Simulation summary

Task: estimate the DFT (PBEsol) result for tetragonal SrScIn [P4/nmm].
Answer: V/N 31.1 A^3/atom

Task: estimate the r2SCAN meta-GGA result for tetragonal Zr4Ta4Si3Ge [I4mm].
Answer: V/N 18.3 A^3/atom